At the MACE-MPA-0 (machine-learned potential) level, Ga5N2P3 (space group Imm2, #44) shows a min. optical phonon freq. at Γ (imag. as negative) of 76.77 1/cm.